Computed values

Ga$_{2}$BiAs (P$\bar{4}$m2, No. 115) | r2SCAN+rVV10 | density ρ: 6.57 g cm⁻³ | signed distance to the hull of all other phases (positive above): 68 meV atom⁻¹ | cohesive energy of the solid: 3.07 eV/atom | electronic DOS g(E$_{F}$): 0.01 per eV per atom
VMoAs$_{2}$ (Pmc2$_{1}$, No. 26) | r²SCAN | density ρ: 7.71 g cm⁻³ | signed distance to the hull of all other phases (positive above): 36 meV atom⁻¹ | cohesive energy of the solid: 4.46 eV/atom | electronic DOS g(E$_{F}$): 0.37 per eV per atom